## α-cristobalite SiO2(101) with 4.9 single silanols per nm², etch step (*O)SiF3 + ClF3(g) → *OClF2 + SiF4(g) (ClF3 breaking the last Si-O back bond; once the site has reacted with 2 HF), 1.63 nm² cell
RPBE//r2SCAN+rVV10 results
remark: r2SCAN+rVV10 missed its lab check on barriers; a higher saddle may lie on the way; a lower path may exist; the saddle covers only a later part of the step
activation barrier (from the adsorbed state): 1.62 eV
transition-state energy (relative to the separated reactants): 1.75 eV
overall barrier (largest rise from any state to a later one, desorption included): 1.75 eV

## Ge(100)-2×1 with both atoms of every dimer capped by a single H, reaction Ge-H* + AlCl3 → Ge-Cl* + AlHCl2 (ligand's swap with surface hydrogen), 1.28 nm² cell
r2SCAN+rVV10 results
remark: not checked against measurements
activation barrier (from the adsorbed state): 0.83 eV
transition-state energy (relative to the separated reactants): -0.03 eV
reverse barrier (from the adsorbed products): 0.30 eV
overall barrier (largest rise from any state to a later one, desorption included): 1.60 eV